## AgZrZn2 in Amm2
BEEF-vdW results
formation energy from the elements: -0.1 eV/atom

## hexagonal YSH in P-6m2
SCAN results
formation energy from the elements: -1.8 eV/atom